Computed values

Formula & Symmetry & System & Functional & Emission FWHM at room temperature for hole capture in charge state -1 [eV] \\
\hline
Mg2ZnS3 & Cc & S_Zn & r²SCAN with HSE06 band edges & 0.58 \\